ZrAuAl in Imma / PET-MAD-S 1.6 (machine-learned potential) / incompressibility: 124 GPa